Calculated properties

- AgBr$_3$ [R$\bar{3}$m, No. 166]: GFN1-xTB (tight binding) wavenumber of the lowest-lying optical phonon at the Brillouin zone centre (negative if imaginary) 60.17 cm⁻¹
- Li$_2$PbGeTeS$_2$Se [Cm, No. 8]: optB88-vdW electron band mass 0.37 mₑ
- Ba$_2$Al$_2$O$_5$ [C2/m, No. 12]: AM05 (remark: doubtful) hole effective mass m$_h$* harmonically averaged over directions 2.823 mₑ
- Zr$_4$AgZn$_3$ [P4/mmm, No. 123]: HSEsol calculated bandgap 0.00 eV